bare TiN(100), reaction Ru(EtCp)2 → C14H17Ru* + H* (by C-H scission, on the surface's metal atoms; Ru(EtCp)2 = bis(ethylcyclopentadienyl)ruthenium) at a full inhibitor layer of benzaldehyde (bound by benzaldehyde → benzaldehyde*; 2.2 per nm²), less one molecule per cell,, 1.78 nm² cell, gas at 10 Pa
functional: transition-state theory on optB88-vdW//r2SCAN+rVV10
remark: not checked against measurements; a higher saddle may lie on the way; no saddle was found; the products lie above the transition state; with estimated vibrations
log10 of the reaction probability per collision (250 °C): 0.0